DFT results

low quartz (SiO2), point defect Au_i, charge 0, spin 1/2, about C1 symmetry, nucleus: Au with 4 O at 2.33 to 2.65 Å and 1 Si at 2.42 Å, part of the defect and with the most spin
functional: PBEsol on HSE06 geometries
remark: transition-metal guests' couplings missed their lab check; this charge is never the stable one
A_iso(¹⁹⁷Au): 2245 MHz
axial hyperfine constant b of the ¹⁹⁷Au nucleus (where A∥ = a + 2b): 1.28 MHz

diamond cubic Si (Fd-3m), F_i-Au_Si complex, charge -1, spin 1/2, about Cs symmetry, nucleus: Au with 3 Si at 2.34 to 2.43 Å and 1 F at 2.47 Å, part of the defect, 2.43 Å from the atom with the most spin
functional: r2SCAN on HSE06 geometries
remark: transition-metal guests' couplings missed their lab check; sensitive to the k-mesh; the orbital term is left out, and may be large
A_iso(¹⁹⁷Au): -47.1 MHz
axial hyperfine constant b of the ¹⁹⁷Au nucleus (where A∥ = a + 2b): 17.0 MHz